Simulation summary

vacancy-ordered double perovskite Cs₂SnBr₆ (111) surface, thickness t = 18.7 Å by PBE+D3 → ionization energy 6.20 eV
In2S3 in R-3m, sheet, 2 layers by r2SCAN+D4 → ionization energy 7.09 eV